Computed values

TiMoS4 [Cm], sheet, 1 layer
functional: rev-vdW-DF2
EA: 6.22 eV

monoclinic cerium nickel aluminum silicide (Ce2Ni2Al3Si5) [Cm]
functional: hybrid DFT (HSE06)
calculated band gap E_g: 0.00 eV

YbGa2Al2 [I4/mmm], neutral N interstitial, 25-atom cell
functional: DFT (PBEsol)
remark: doubtful
average DOS within approximately ±0.4 eV of the Fermi level: 1.298 states/eV per atom

orthorhombic cadmium mercury zinc sulfide (CdHgZnS3) [Pmm2]
functional: DFT (r2SCAN)
cell parameter a: 4.022 Å
lattice constant b: 12.15 Å
lattice parameter c: 5.758 Å